| formula | symmetry | case | functional | remark | substitution energy [eV] |
|---|---|---|---|---|---|
| Ta2TiSi2C5 | P3m1 | Ge substituting for C (next to 4 Si), 1 in 15 | PBEsol | - | 1.07 |
| MgCd5Se4Te2 | P3m1 | bismuth substituting for selenium (site 3 of 4), 1 in 12 | BLYP | doubtful: it includes the strain energy of another functional's geometry | 2.26 |